First-principles data

formula, space group, system, functional, remark, result
CsTiI3, P6_3/mmc, +2% biaxial strain parallel to (10-10), PBEsol+SOC, -, "density of states within about 0.2 eV of the Fermi level 0.872 states/eV per atom; largest spin moment on one atom 1.073 μB; largest orbital moment on one atom, in size 0.007 μB"
NbPt2Se6, C2/m, -, HSE06+D3(BJ), -, density of states within about 0.2 eV of the Fermi level 0.240 states/eV per atom
AgSiBi2Te4, P2/m, at 2 gigapascals, optB88-vdW, -, density of states within about 0.2 eV of the Fermi level 0.441 states/eV per atom
Zr2TaS6, C2/m, -, optB86b-vdW, -, density of states within about 0.2 eV of the Fermi level 0.344 states/eV per atom
Ta2B, I4/mcm, -, DFT-PBEsol, -, density of states within about 0.2 eV of the Fermi level 0.472 states/eV per atom
A15 V3Pd, Pm-3n, -, DFT-PBEsol, -, density of states within about 0.2 eV of the Fermi level 1.613 states/eV per atom; shear modulus (Hill average) 84.62 GPa; Young's modulus (Hill average) 224.5 GPa; elastic constant C11 379.4 GPa; elastic constant C12 134.1 GPa; elastic constant C44 65.74 GPa
TaPt3, Pm-3m, +2% biaxial strain parallel to (110), DFT-PBEsol, -, "density of states within about 0.2 eV of the Fermi level 1.217 states/eV per atom; mean Fermi velocity 2.539 10⁵ m/s; energy relative to the unstrained cell 14.39 meV/atom; mean in-plane stress, positive in tension 7.768 GPa"
BaAg2Ge2, I4/mmm, -, MVS, -, density of states within about 0.2 eV of the Fermi level 0.358 states/eV per atom
HfTiSe2Te2, C2/m, fixed HfSnSe2Te2 cell, DFT-HSE06, "doubtful: the average over energy may be far from the value at the Fermi level itself, and can even change the other way", density of states within about 0.2 eV of the Fermi level 0.070 states/eV per atom
Zr3S4Te2, P3m1, at 4.5 gigapascals, rev-vdW-DF2, -, density of states within about 0.2 eV of the Fermi level 0.287 states/eV per atom
Co7Ir, P4/mmm, -, DFT-PBEsol, -, density of states within about 0.2 eV of the Fermi level 1.243 states/eV per atom; spin polarisation near the Fermi level -63.90 %; largest spin moment on one atom 1.827 μB
MgLuPd4In2, R-3m, [0001] axis strained uniaxially by -0.75%, AM05, -, density of states within about 0.2 eV of the Fermi level 0.363 states/eV per atom
Nb2Co2In, P4/mbm, [100] axis strained uniaxially by +3%, GAM, -, "density of states within about 0.2 eV of the Fermi level 0.830 states/eV per atom; energy relative to the unstrained cell 7.576 meV/atom; uniaxial stress, positive in tension 5.254 GPa"
CsMnF6, R-3m, fixed CsReF6 cell, AM05+SOC, "doubtful: the average over energy may be far from the value at the Fermi level itself, and can even change the other way", density of states within about 0.2 eV of the Fermi level 0.966 states/eV per atom
Mg2Cd3InCu2, C222, fixed Mg2Cd3AgCu2 cell, MS-B86bl, doubtful, density of states within about 0.2 eV of the Fermi level 0.366 states/eV per atom
LuCo, Cmcm, -, DFT-PBEsol, "doubtful: the average over energy may be far from the value at the Fermi level itself, and can even change the other way", density of states within about 0.2 eV of the Fermi level 0.899 states/eV per atom
Y2Pt4InGa, P-3m1, -, DFT-r2SCAN, -, density of states within about 0.2 eV of the Fermi level 0.501 states/eV per atom
CoNi2Pd, P4/mmm, +1% biaxial strain parallel to (001), WC, -, density of states within about 0.2 eV of the Fermi level 1.109 states/eV per atom; mean Fermi velocity 3.092 10⁵ m/s; spin polarisation near the Fermi level -67.50 %; largest spin moment on one atom 1.872 μB
CrAs2, C2/m, -, DFT-PBEsol, -, density of states within about 0.2 eV of the Fermi level 0.454 states/eV per atom
V2MoGe2, P4/mbm, -, r2SCAN+SOC, -, density of states within about 0.2 eV of the Fermi level 0.804 states/eV per atom
Ni3Au2Ga, Cmmm, -, HLE17, -, density of states within about 0.2 eV of the Fermi level 0.352 states/eV per atom
Au2Pb3, P6_3/mmc, +0.5% biaxial strain parallel to (0001), MS-PBEl, -, density of states within about 0.2 eV of the Fermi level 0.493 states/eV per atom
Ni4InSn2Sb, Pmm2, -, AM05, -, density of states within about 0.2 eV of the Fermi level 0.512 states/eV per atom
Hf2CrIr2CuGa2, P-4m2, -, DFT-PBEsol, -, density of states within about 0.2 eV of the Fermi level 0.475 states/eV per atom; spin polarisation near the Fermi level -41.61 %; largest spin moment on one atom 1.589 μB
ordered Ta0.5Nb0.5N, Cm, at 6 gigapascals, DFT-PBEsol, -, density of states within about 0.2 eV of the Fermi level 0.261 states/eV per atom
Rh2Ni3, Immm, "+1.5% biaxial strain in the (001) plane, other dimensions held", DFT-PBEsol, "doubtful: the average over energy may be far from the value at the Fermi level itself, and can even change the other way", density of states within about 0.2 eV of the Fermi level 1.926 states/eV per atom
Rh4PtSi2, R-3m, -, LDA+SOC, -, density of states within about 0.2 eV of the Fermi level 0.664 states/eV per atom
Zr5Mo2, I4/mmm, -, optB88-vdW, -, density of states within about 0.2 eV of the Fermi level 1.188 states/eV per atom
TaAu5, P4/mmm, -, optB88-vdW, -, density of states within about 0.2 eV of the Fermi level 0.468 states/eV per atom
Na4IrS4, C2/m, -, optB88-vdW, not the ground state, density of states within about 0.2 eV of the Fermi level 0.571 states/eV per atom; spin polarisation near the Fermi level -34.24 %; largest spin moment on one atom 1.213 μB
WMo2Ru2, I4mm, -, DFT-PBEsol, -, density of states within about 0.2 eV of the Fermi level 1.003 states/eV per atom
WMo2Ni2, I4mm, -, v2-sregTM, -, density of states within about 0.2 eV of the Fermi level 0.346 states/eV per atom